Calculations on NbTi2N3 in I4/mmm, no. 139 with PET-OMat-S (machine-learned potential) yield a shear modulus (Hill average) of 134.2 GPa, a Young's modulus (Hill average) of 345.9 GPa, an elastic constant C11 of 446.0 GPa, an elastic constant C12 of 227.9 GPa, an elastic constant C13 of 139.8 GPa and an elastic constant C33 of 549.8 GPa. With HSE06@PBE, we obtain for the (11-20) face of B2NP in P3m1, no. 156 (8.7 Å thin film) an ionization potential of 5.08 eV. Calculations on the point defect N_C in MoTaC2 in P-6m2, no. 187 (1-in-24 replacement) with r2SCAN+rVV10 yield a density of states within about 0.4 eV of the Fermi level of 0.454 states/eV per atom. With PBE, we obtain for the (11-20) surface of In2AlAsSb2 in P3m1 (9.0 Å film) a calculated band gap of 0.84 eV.